- rhombohedral PbBrI (space group R-3m), under 2 GPa: DFT-LDA calculated direct gap Eg,dir 1.571 eV
- orthorhombic GaAl2P2N (space group Imm2): mBEEF calculated direct gap Eg,dir 1.208 eV
- monoclinic Ba2SnI6 (space group C2/m): r2SCAN+rVV10 calculated direct gap Eg,dir 2.731 eV
- RbYSnBr6 (space group P312), on the lattice of RbScSnBr6: HSE06 hybrid DFT calculated direct gap Eg,dir 4.315 eV
- cubic CaAl2O4 (space group Fd-3m): DFT (PBEsol) calculated direct gap Eg,dir 4.499 eV
- orthorhombic Al3PSb2 (space group Imm2), (001) biaxial strain, ε∥ = +4.5%, ε⊥ = 0: DFT (PBEsol) calculated direct gap Eg,dir 0.767 eV
- hexagonal KBeSb (space group P-6m2): HSEsol calculated direct gap Eg,dir 1.728 eV
- rhombohedral GaSiP (space group R3m): HSE06 hybrid DFT calculated direct gap Eg,dir 2.087 eV
- tetragonal Cs4KCuO2S (space group P4/mmm): DFT (PBEsol) calculated direct gap Eg,dir 0.923 eV
- orthorhombic KCN (space group Pmmn): DFT (PBEsol) calculated direct gap Eg,dir 5.274 eV
- ScInN2 (space group R-3m): DD-RSH-CAM calculated direct gap Eg,dir 3.533 eV
- Cu2O (space group Pn-3m), +3% shear strain between [110] and [001]: r2SCAN+D3(BJ)-ATM calculated direct gap Eg,dir 0.792 eV [measured: unstrained Cu2O (cuprite, Pn-3m): band gap 2.17 eV]